DFT results

With r2SCAN+U, we obtain for MnHgTeO6 in P312 a bulk modulus of 129 GPa.
With G0W0 with spin-orbit coupling, we obtain for Ti3GeO8 in P2/m a computed band gap of 3.4 eV.
Calculations on CaMgS2 in R-3m with r2SCAN+rVV10 yield a shear modulus of 47 GPa and a Young's modulus of 115 GPa.
Calculations on La3Pd3Zn8 in Immm with PBEsol yield a bulk modulus of 86 GPa.
With r2SCAN+rVV10, we obtain for PbCa3Se4 in R-3m a bulk modulus of 54 GPa.
Calculations on rock-salt PbSe in Fm-3m with HSE06 yield a computed least direct gap of 0.72 eV and a computed band gap with spin-orbit coupling of 0.15 eV. Measurements on it find a smallest direct gap of 0.29 eV (rocksalt, 300 K, direct) and a band gap of 0.27 eV (halite).
With RPBE, we obtain for the (103) surface of GdMn2Ge2 in I4/mmm an adsorption energy of N by RPBE of 0.11 eV.
With r2SCAN, we obtain for Ga6Co3Fe3Zr in P-1 a density of 8.01 g/cm³, an energy above competing phases of 36 meV/atom, a cohesive energy of 4.20 eV/atom and a states at Fermi level of 0.54 per eV per atom.
With r2SCAN+rVV10, we obtain for TiLa3O in Pm-3m a bulk modulus of 62 GPa.
With r2SCAN, we obtain for the (1 0 0) NiMg7O8 surface in Fm-3m (slab: large) an adsorption energy of H by r2SCAN of 0.72 eV.
Calculations on In2BaP2 in P21/m with r2SCAN+rVV10 yield a formation energy of -0.8 eV per atom.
Calculations on the (0 0 1) SnAg2K2Se4 surface in P2/c with r2SCAN+rVV10 yield a surface energy of 0.4 J/m².
With r2SCAN, we obtain for the (0 0 1) Zn7CdTe8O32 surface in C2 a surface energy of 0.9 J/m².
With the study of doping limits (r2SCAN+rVV10, against HSE06's band edges), we obtain for Hg2CdTe2S in Imm2 a p-type doping limit above the valence-band top of -0.22 eV and a n-type doping limit below the conduction-band bottom of -0.48 eV.
Calculations on the (1 1 0) AuSbS surface in Pnma with r2SCAN (remark: perhaps lowered by a distortion) yield a surface energy of 0.1 J/m².
Calculations on BiRu32Mg31P32 in Cm with PBEsol yield a formation energy of -0.6 eV per atom.
With r2SCANh, we obtain for Al15Ga16InAs32 in I-42m a volume of 23 Å³ per atom.
With r2SCAN, we obtain for ZnRhCa4 in F-43m a volume of 28 Å³ per atom.
Calculations on interstitial H in MoPd12 in Im-3 with r2SCAN yield a binding energy of one added H atom of 0.22 eV, a volume that one added H atom takes up of 1.7 Å³ and a change of the cell's net moment with one H atom added of 0.00 μB.
Calculations on the oxygen interstitial (O_i) in GaTi3C2 in P63/mmc with r2SCAN yield a binding energy of one added O atom of 2.93 eV, a volume that one added O atom takes up of 10.5 Å³ and a change of the cell's net moment with one O atom added of 0.00 μB.
With r2SCAN, we obtain for L21 VRu2Si (remark: the magnetic order is undecided) a largest atomic moment of 0.94 μB, a magnetisation of 0.00 T, a size of the spin polarisation at Fermi level of 0.00 % and a lead of parallel spins over the best other order of -3 meV per magnetic atom.
With r2SCAN, we obtain for BaSe2S in P-421m a volume of 28 Å³ per atom.
Calculations on the (1 0 1) Tl8Ba surface in I4/mmm with r2SCAN+rVV10 yield a work function of 3.7 eV.
With HSE06+D3, we obtain for α-lanthanum sulfide a formation energy of -2.5 eV per atom. In the lab, it shows a formation enthalpy of -1184.1 kJ/mol (rhomb, 298 K).